Lu4Rb3CsO8 (R-3m) / r2SCAN / atomic volume: 16.6 Å³/atom
Na7O6P (P213) / PBEsol / magnetization M: 0.00 Bohr magnetons per atom
TaSe2 (Ama2) / r²SCAN+rVV10 / crystallographic density D_x: 8.10 g/cm³ / energy above the convex hull of competing phases: 12 meV atom⁻¹ / cohesive energy (E_coh): 5.51 eV/atom / DOS(E_F): 0.24 per eV per atom [expt.: TaSe2 (α): density = 8.6 g/cm³]
RhW(001) slab (Pmma) / r2SCAN / r2SCAN energy change on adsorption of H2O without dissociation: -0.44 eV
AgBe2AlO4 (R-3m) / a calculation of effective masses (r²SCAN on HSE06's structure, without spin-orbit coupling) / depth of the highest opposite-spin valence state below the valence band maximum: 0.00 eV
Ca2As2O7 (C2) / r2SCAN / bulk modulus B_0: 88 GPa
K2CuSc5Ta2W6O32 (P2) / r2SCAN / atomic volume: 12.4 Å³/atom
Tl2CS3 (C2/c) / r²SCAN+rVV10 / crystallographic density D_x: 6.04 g/cm³ / energy above the convex hull of competing phases: 90 meV atom⁻¹ / cohesive energy (E_coh): 3.74 eV/atom
Mn31LiSi8B12(001) slab (Pm) / RPBE / N adsorption energy (RPBE): -1.04 eV
Hg2Cu (P4/mbm) / a learned potential, on a structure that the potential relaxed and DFT didn't / volume after relaxation with a machine-learning interatomic potential instead of DFT: 18.87 Å³/atom / MLIP formation energy (MLIP-relaxed structure, no DFT relaxation): 0.132 eV/atom / energy relative to competing phases from a machine-learning potential, on a geometry optimized with the potential but not with DFT: 132 meV atom⁻¹
CaTeO4 (Pbcn) / r2SCAN / ion-clamped dielectric constant (r²SCAN): 3.26
BiKTe2 (Fd-3m) / r2SCAN / ΔH_f: -0.72 eV/atom
ordered Cd0.25Zn0.75Te(110) slab (P-43m) / r²SCAN+rVV10 / surface formation energy: 0.41 J m⁻²
Se8S(100) slab (C2) / r²SCAN+rVV10 / ionization potential: 5.35 eV
alpha-hexacelsian (Al2BaSi2O8) / r2SCAN / crystallographic density D_x: 3.28 g/cm³ / energy above the convex hull of competing phases: -47 meV atom⁻¹ / cohesive energy (E_coh): 6.45 eV/atom [expt.: Al2BaSi2O8 (celsian, C2/c): density = 3.389 g/cm³ (X-ray density)]
MgBi2Ba3O9 (P63/mmc) / HSE06 / calculated smallest valence-to-conduction band separation at the same k-point: 2.90 eV